Computed values

Q: What does r²SCAN+rVV10 give for Sn3Se2S2 (space group C2/m)?
A: The elastic stiffness constant C46 is 0.8 GPa.

Q: What does r²SCAN give for FeCo2Sn3 (space group Pmma)?
A: The elastic stiffness constant C44 is 49.1 GPa, the elastic stiffness constant C55 is 32.7 GPa and the elastic stiffness constant C66 is 58.5 GPa.

Q: What does r²SCAN give for monoclinic AgTa(PO4)2 (space group C2/m, no. 12) (remark: elastically unstable)?
A: The elastic stiffness constant C46 is 23.6 GPa.

Q: What does r²SCAN give for tetragonal HfTiSi2O8 (space group I-4m2, no. 119)?
A: The elastic stiffness constant C11 is 428 GPa, the elastic stiffness constant C12 is 80.0 GPa, the elastic stiffness constant C13 is 164 GPa, the elastic stiffness constant C33 is 476 GPa, the elastic stiffness constant C44 is 115 GPa and the elastic stiffness constant C66 is 62.6 GPa.

Task: estimate the r²SCAN result for rhombohedral Cu2Cr3AsS8 (space group R-3m, no. 166).
Answer: elastic stiffness constant C11 146 GPa, elastic stiffness constant C12 61.8 GPa, elastic stiffness constant C13 64.9 GPa, elastic stiffness constant C33 172 GPa, elastic stiffness constant C44 43.1 GPa and elastic stiffness constant C14 4.6 GPa

Task: estimate the r²SCAN+rVV10 result for monoclinic BaAg2GeSe2S2 (space group C2, no. 5).
Answer: elastic stiffness constant C46 -4.2 GPa

Task: estimate the r²SCAN result for monoclinic HfTi2NiPd3As4 (space group Pm, no. 6).
Answer: elastic stiffness constant C11 192 GPa, elastic stiffness constant C12 110 GPa, elastic stiffness constant C13 91.4 GPa, elastic stiffness constant C22 200 GPa, elastic stiffness constant C23 114 GPa and elastic stiffness constant C33 258 GPa

Task: estimate the r²SCAN result for CoNiPt2 (space group P4/mmm).
Answer: elastic stiffness constant C11 422 GPa, elastic stiffness constant C12 107 GPa, elastic stiffness constant C13 171 GPa, elastic stiffness constant C33 311 GPa, elastic stiffness constant C44 124 GPa and elastic stiffness constant C66 66.4 GPa

Q: What does r²SCAN give for rhombohedral zinc selenide (ZnSe) (space group R3m, no. 160)?
A: The elastic stiffness constant C11 is 109 GPa, the elastic stiffness constant C12 is 48.1 GPa, the elastic stiffness constant C13 is 37.1 GPa, the elastic stiffness constant C33 is 124 GPa, the elastic stiffness constant C44 is 25.4 GPa and the elastic stiffness constant C14 is -5.2 GPa.

Q: What does r²SCAN give for orthorhombic Ca3RhSn (space group Fmmm, no. 69)?
A: The elastic stiffness constant C44 is 18.0 GPa, the elastic stiffness constant C55 is 17.6 GPa and the elastic stiffness constant C66 is 9.9 GPa.

Q: What does r²SCAN+rVV10 give for orthorhombic MnSbSe2Br (space group Pnma, no. 62)?
A: The elastic stiffness constant C11 is 59.5 GPa, the elastic stiffness constant C12 is 28.8 GPa, the elastic stiffness constant C13 is 21.2 GPa, the elastic stiffness constant C22 is 82.7 GPa, the elastic stiffness constant C23 is 27.0 GPa and the elastic stiffness constant C33 is 52.2 GPa.

Task: estimate the r²SCAN+rVV10 result for monoclinic GeOF2 (space group P2_1, no. 4).
Answer: elastic stiffness constant C44 15.1 GPa, elastic stiffness constant C55 11.1 GPa, elastic stiffness constant C66 11.4 GPa, elastic stiffness constant C15 -0.9 GPa, elastic stiffness constant C25 -1.1 GPa and elastic stiffness constant C35 0.8 GPa